Calculated properties

compound & case & theory & remark & E$_t$ − E$_v$ (0/-1), a-Hf$_{0.5}$Zr$_{0.5}$O$_2$ [eV] \\
\hline
O_i point defect near the interface of a-Hf$_{0.5}$Zr$_{0.5}$O$_2$ on a-SiO$_2$ & within amorphous Hf$_{0.5}$Zr$_{0.5}$O$_2$, 5.8 Å off interface 2, attached to 2 O in charge state q = +2, to 1 Hf and 2 Zr in charge state q = -2 & r2SCAN & one site in one model; a metastable level in HSE06; its depth differs with its charge; the same calculation in HSE06 missed its lab check & 1.46 \\